PBEsol predicts that a neutral S antisite on the Sn site (S_Sn) (next to 2 Se and 4 Te) in monoclinic Sn2SSeTe2 (#12) (supercell size: 36 atoms, reference: pure elements) has an E_f of 1.33 eV.
r2SCAN predicts that an Al atom occupying a Ga lattice site (Al_Ga) in tetragonal Mg14InGa (#123) (1/4 substitution) has a lattice parameter a of 6.286 Å, a unit-cell edge length c of 8.902 Å, an average distance from the dopant site to its 12 nearest neighbors of 3.099 Å and a ΔV/V (per-atom volumes) of 0.159 %.
r²SCAN+D3(BJ) predicts that the (010) orthorhombic Ba2HfOS3 surface (#71) (slab thickness = 10.0 Å) has a calculated lowest direct band-gap energy E_dir of 2.076 eV.
r2SCAN predicts that Si substituting for O in rock-salt BaO (Fm-3m) (6.25% Si) has a lattice parameter a of 5.630 Å, an average distance from the dopant site to its 6 nearest neighbors of 3.061 Å and a ΔV/V (per-atom volumes) of 4.717 %.